Simulation summary

| Compound | Case | Theory | Remark | Result |
|---|---|---|---|---|
| reaction Ru(acac)2(CO)2(g) + 3/2 CH3OH(g) → Ru(s) + Hacac(g) + 3 CH3CHO(g) + 5/2 CO(g) | Hacac: acetylacetone (enol), acac: acetylacetonate | CCSD(T) with measured sublimation enthalpies | - | ΔrH(298 K) 2.43 eV |
| cyclo[CCCH2CHCCHCH2CH] adsorbed on Ir(111) | - | rev-vdW-DF2 | - | shortest C–Ir bond length between adsorbate and surface 2.02 Å; d_max(C-C) within the adsorbate 1.53 Å |
| clean Mo(110) surface | reaction MoO2Cl2 → MoO2Cl* + Cl* at a full inhibitor layer of methanesulfonic acid (bound by MeSO3H → CH3SO3* + ½ H2; 5.9 per nm²), in-plane cell area 1.54 nm², pressure of the gas 10 Pa | transition-state theory on r²SCAN+rVV10 | not checked against measurements; from a constrained structure, not a true saddle; the inhibitors move aside, over an unknown barrier; the top may be a constrained point on the way into the layer; with estimated vibrations | log10(A / s⁻¹) for the reaction from the adsorbed state at 400 °C 13.9; log10 of the surface reaction rate constant relative to the adsorbed state, k in s⁻¹, T = 400 °C 4.4 |
| α-cristobalite SiO2(101) with 4.9 single silanols per nm² | etch step (*O)SiF3 + H2O(g) → *OH + SiF3(OH)(g) (H2O breaking the last Si-O back bond; once the site has reacted with 2 HF), 1.63 nm² cell | r²SCAN+rVV10 | not checked against measurements | adsorption energy of the reactant in the initial state, negative when bound -0.70 eV; E_rxn, isolated reactants to isolated products 0.18 eV; energy of reaction from the isolated reactants to the adsorbed products, without desorption -0.33 eV; energy to desorb the gaseous product 0.51 eV |